Simulation summary

| Formula | Space group | System | Functional | Remark | Result | expt. |
|---|---|---|---|---|---|---|
| HfCl4 (hafnium tetrachloride) | P-1, #2 | Vac_Hf^{0}, supercell of 30 atoms | HSE06@PBE | doubtful | theoretical width of the largest electronic gap close to E_F 2.496 eV | - |
| ordered AlTe0.5Se0.5 | R3m, #160 | Se_Te^{0}, supercell of 52 atoms | DFT (LDA) | - | theoretical width of the largest electronic gap close to E_F 0.934 eV; theoretical gap between the highest occupied and lowest unoccupied levels 0.934 eV | - |
| InCu7O4 (indium copper oxide) | C2/m, #12 | Vac_Cu^{0} (site 4 of 4), supercell of 24 atoms | AM05 | - | theoretical width of the largest electronic gap close to E_F 0.392 eV; theoretical gap between the highest occupied and lowest unoccupied levels 0.000 eV | - |
| CrO3 (chromium trioxide) | Ama2, #40 | Vac_Cr^{0}, supercell of 32 atoms | optB86b-vdW+U | - | theoretical width of the largest electronic gap close to E_F 0.852 eV; theoretical gap between the highest occupied and lowest unoccupied levels 0.382 eV | undoped CrO3 (Ama2): band gap 2.0 eV |